Calculated properties

r²SCAN+rVV10 predicts that the Cs2PdSb2 (010) surface [Cmcm] has an ionization energy (IE) calculated with a semilocal XC functional of 2.50 eV and an electron affinity (semilocal DFT) of 1.56 eV. r²SCAN+rVV10 predicts that the (010) surface of CsLaMgTe3 [Cmcm] has an ionization energy (IE) calculated with a semilocal XC functional of 3.60 eV and an electron affinity (semilocal DFT) of 1.41 eV. r²SCAN+rVV10 predicts that the (100) surface of PtBr2F2 [P21/c] has an ionization energy (IE) calculated with a semilocal XC functional of 8.14 eV and an electron affinity (semilocal DFT) of 6.66 eV. r²SCAN+rVV10 gives the CdZn3O4 (110) surface [I-42m] (remark: from the mean of two faces 0.5 eV apart) an ionization energy (IE) calculated with a semilocal XC functional of 5.97 eV and an electron affinity (semilocal DFT) of 5.31 eV.